Simulation summary

compound	system	theory	remark	energy required to remove 4 H as free atoms, with EF at the CBM of amorphous InGaZnO4 [eV]
Si vacancy containing 4 extra H near the interface of an amorphous SiO2 film on amorphous InGaZnO4	distance from interface 1 into the amorphous SiO2: 1.8 Å	HSE06	one site in one model; includes a wider rearrangement of the stack; an unsure charge correction; not checked against measurements	15.66